Computed values

According to G0W0 from HSE06, behierite (TaBO4) (start: HSE06) has a minimum direct G0W0 band gap (HSE06 starting point) of 6.08 eV and an excess of the smallest direct quasiparticle bandgap over the fundamental one in one-shot GW from HSE06 of 0.04 eV.